Computed values

| Crystal | Symmetry | Case | Method | Remark | Result |
|---|---|---|---|---|---|
| Ba$_3$Ge$_2$Si$_2$ | Immm, No. 71 | Ga dopant on a Si site, 1 in every 10 substituted | PET-OMAD-S (machine-learned potential) | - | ΔE$_{sub}$ -0.2 eV |
| CaMgAu2 | P4/mmm | neutral Mg-on-Ca antisite, 32-atom cell, from the pure elements | r²SCAN | - | E$_f$ 0.6 eV |
| β-TaLi$_3$O$_4$ | - | Ge dopant on a Ta site, 1 in every 4 substituted | LDA | doubtful: it includes the strain energy of another functional's geometry | ΔE$_{sub}$ 7.4 eV |
| CaCrF5 | C2/c | Br substituting for F (site 2 of 3), 1 in 20 | PBEsol | - | ΔE$_{sub}$ 3.3 eV |
| BaAg4As2 | P42/mnm | - | PBEsol | - | heat of formation -0.4 eV atom⁻¹ |
| Cd$_3$MgSTe$_3$ | P3m1, No. 156 | - | r2SCANh | - | theoretical largest spacing between adjacent energy levels near the Fermi level 1.792 eV; theoretical energy separation between the highest filled and lowest empty states 1.792 eV |
| InPd$_6$Ti | P4/mmm, No. 123 | - | r2SCAN+D3(BJ)-ATM | - | mean density of states in a window of roughly ±0.4 eV centred on E$_F$ 0.467 states/eV per atom |
| CdMgS$_2$(010) slab | Pmc2$_1$, No. 26 | d$_{slab}$ = 7.0 Å | BEEF-vdW | doubtful: it includes the strain energy of another functional's geometry | surface formation energy 0.4 J m⁻² |
| C3N | Cmmm | S substituting for N, 12.5% S | HSE06+D3(BJ) | doubtful: the moment doesn't fit the electron count, so bands are partly filled on this k-mesh | theoretical energy separation between the highest filled and lowest empty states 0.000 eV; M$_{tot}$ per cell 0.500 μ_B; largest on-site spin moment 0.441 μ_B |
| Ga5BAs6 | Cm | neutral Ga vacancy (site 4 of 5), 72-atom cell, from the pure elements | AM05 | doubtful: it includes the strain energy of another functional's geometry | E$_f$ 2.5 eV |
| CoPSe(001) slab | Pbca, No. 61 | d$_{slab}$ = 16.6 Å | HSE06 | - | ionization potential (IP) 5.4 eV |
| Ti6Rh7Al16 | Fm-3m | - | TM | - | mean density of states in a window of roughly ±0.4 eV centred on E$_F$ 0.574 states/eV per atom |
| Al$_6$Zn$_3$La$_2$(10$\bar{1}$0) slab | P$\bar{6}$2m, No. 189 | d$_{slab}$ = 20.1 Å | HSE06 | - | theoretical energy band gap 0.0 eV |
| Mg$_2$GePbP$_4$ | I$\bar{4}$, No. 82 | - | MACE-MPA-0 (machine-learned potential) | - | G$_{Hill}$ 18.74 GPa; E$_{Hill}$ 51.22 GPa; c$_{11}$ 81.65 GPa; c$_{12}$ 56.02 GPa; c$_{13}$ 55.80 GPa; c$_{33}$ 79.56 GPa |
| AlPd$_5$Pt$_2$ | Pbam, No. 55 | neutral vacant Al site, 32-atom supercell, referenced to the pure elements | PET-OMAD-S (machine-learned potential) | - | E$_f$ 4.0 eV |
| Mo$_2$Sb$_3$ | C2/m, No. 12 | - | SOGGA | doubtful: the average over energy may be far from the value at the Fermi level itself, and can even change the other way | mean density of states in a window of roughly ±0.4 eV centred on E$_F$ 0.499 states/eV per atom |
| VMoO5 | P4/n | F substituting for O (1-fold site), 10% F | HSE06+D3 | - | lattice parameter a 6.758 Å; cell length c 4.098 Å; average nearest-neighbor distance at the doped site 2.037 Å; lattice volume change on a per-atom basis -3.656 % |
| AlGa$_2$InS$_6$(001) slab | C2/c, No. 15 | d$_{slab}$ = 6.2 Å | SevenNet-l3i5+D3(BJ) (machine-learned potential) | - | surface formation energy 0.5 J m⁻² |
| Zn$_3$Hf$_2$(001) slab | Cmcm, No. 63 | d$_{slab}$ = 8.4 Å | LDA | - | mean density of states in a window of roughly ±0.2 eV centred on E$_F$ 1.116 states/eV per atom |
| GaAlSb2 | C222 | neutral Sb vacancy (site 1 of 2), 24-atom cell | HSE06 | - | theoretical largest spacing between adjacent energy levels near the Fermi level 0.331 eV; theoretical energy separation between the highest filled and lowest empty states 0.000 eV; M$_{tot}$ per cell 1 μ_B; largest on-site spin moment 0.115 μ_B |
| Sn$_3$Sb$_2$As(110) slab | I4/mmm, No. 139 | d$_{slab}$ = 12.0 Å | HSE06 | - | theoretical energy band gap 0.0 eV |
| Ni3AgCu4 | Pmm2 | - | HSE06 | doubtful | heat of formation 0.0 eV atom⁻¹ |
| AlV$_3$ | Pm$\bar{3}$n, No. 223 | Ag dopant on an Al site, 25% Ag-doped | PBEsol | - | mean density of states in a window of roughly ±0.4 eV centred on E$_F$ 1.278 states/eV per atom; M$_{tot}$ per cell 0.000 μ_B; largest on-site spin moment 0.000 μ_B |
| Ni$_6$Fe$_5$Si | C2/m, No. 12 | neutral vacant Ni site (next to 7 Fe, 4 Ni and 1 Si), 24 atoms/cell | HSEsol | - | mean density of states in a window of roughly ±0.4 eV centred on E$_F$ 0.337 states/eV per atom; spin polarization near E$_F$ -35.04 %; M$_{tot}$ per cell 37.09 μ_B; largest on-site spin moment 3.276 μ_B |